Computed values

At the r2SCAN level, the Nb4 Pt1 Zn2 (100) surface (No. 65) shows a work function φ of 4.58 eV.
According to r2SCAN, the (103) surface of LuRh2B2 (I4/mmm) has a work function φ of 4.10 eV.
According to r2SCAN, the In2 Mn1 Ni2 (01$\bar{1}$2) surface (No. 164) has a work function φ of 4.52 eV.
According to r2SCAN, the ordered Ge$_{0.125}$Si$_{0.875}$ (0001) surface (No. 166) has a work function φ of 4.64 eV.
At the r2SCAN level, the C9 U4 Zr5 (10$\bar{1}$6) surface (No. 164) shows a work function φ of 2.65 eV.
At the r²SCAN+rVV10 level, the Ba2 Ge3 Pt3 (0001) surface (No. 193) shows a work function φ of 1.80 eV.
At the r2SCAN level, the Si2 Ta3 Ti1 (221) surface (No. 65) shows a work function φ of 3.88 eV.
At the r2SCAN level, the (221) surface of B2 LuIr (Pm-3m) shows a work function φ of 3.45 eV.
According to r²SCAN+rVV10, the Ba1 C6 (0001) surface (No. 194) (alternative slab cut) has a work function φ of 2.57 eV.
According to r2SCAN, the Ge2 Sn1 (103) surface (No. 141) has a work function φ of 4.97 eV.
At the r2SCAN level, the (111) surface plane of RuO$_2$ (ruthenium dioxide) (No. 205) shows a work function φ of 5.67 eV. Measurements on RuO2 (P42/mnm) find a work function of 4.95 eV (uniformly oxidised above 600 C).
At the r2SCAN level, the N3 Sb1 Zr4 (0001) surface (No. 194) shows a work function φ of 5.20 eV.
At the r2SCAN level, the Al1 Co1 Y1 (211) surface (No. 74) shows a work function φ of 3.34 eV.
At the r2SCAN level, the (010) surface of La3As2S (Immm) shows a work function φ of 2.69 eV.
According to r2SCAN, the Pt4 Re3 (10$\bar{1}$0) surface (No. 176) has a work function φ of 4.70 eV.
At the r2SCAN level, the (211) surface of Sc2CuAu (Fm-3m) shows a work function φ of 3.44 eV.
According to r2SCAN, the (113) surface of Sc8ThGe2S8 (P2/m) has a work function φ of 3.24 eV.
According to r2SCAN, the S6 Ta2 W1 (0001) surface (No. 193) has a work function φ of 6.08 eV.
According to r2SCAN, the Ca9 Nb2 O9 (110) surface (No. 139) has a work function φ of 1.85 eV.
At the r2SCAN level, the (201) surface of BaPtGe (P213) shows a work function φ of 3.16 eV.
According to PBEsol, the Hf2 N4 Si1 (100) surface (No. 227) has a work function φ of 4.77 eV.
According to r2SCAN, the Hf1 Sc1 Sn1 (001) surface (No. 129) has a work function φ of 3.55 eV.
At the r2SCAN level, the ε-tricopper antimonide (001) surface (No. 59) shows a work function φ of 4.56 eV.
At the r2SCAN level, the B2 Pd5 (310) surface (No. 15) shows a work function φ of 4.88 eV.
According to r2SCAN, the Ge3 La3 Nd2 (10$\bar{1}$2) surface (No. 193) has a work function φ of 3.04 eV.
According to r²SCAN+rVV10, the (10-12) surface of In2Bi (P63/mmc) has a work function φ of 4.10 eV.
At the r2SCAN level, the Ga1 Ir1 (31$\bar{1}$) surface (No. 12) shows a work function φ of 4.90 eV.
At the r2SCAN level, the C1 Hf1 N2 Zr2 (150) surface (No. 71) shows a work function φ of 2.20 eV.
According to r2SCAN, the As4 C6 Zr9 (001) surface (No. 12) has a work function φ of 5.45 eV.
According to r2SCAN, the Co3 Fe2 Mn1 (01$\bar{1}$2) surface (No. 164) has a work function φ of 4.87 eV.
According to r2SCAN, the ordered Hf$_{0.5}$Zr$_{0.5}$C (10$\bar{1}$4) surface (No. 166) has a work function φ of 4.13 eV.
At the r2SCAN level, the Pt4 Th3 (3$\bar{2}$$\bar{1}$2) surface (No. 148) shows a work function φ of 3.37 eV.